First-principles data

At the r²SCAN+D3(BJ) level, the strontium vanadium iodide SrVI4 (space group P2/m, monoclinic) shows a Sr-site bond length averaged over the 6 nearest neighbours of 3.237 Å.
According to GGA-PBEsol, the strontium chromium molybdenum oxide SrCrMoO6 (space group Cm, monoclinic) has a Sr-site bond length averaged over the 6 nearest neighbours of 2.485 Å.
At the r²SCAN level, SrTaO2 (space group C2/m) shows a Sr-site bond length averaged over the 6 nearest neighbours of 2.550 Å.
According to r²SCAN, the strontium hafnium zirconium antimonide Sr2HfZrSb4 (space group P2/m, monoclinic) has a Sr-site bond length averaged over the 6 nearest neighbours of 3.301 Å.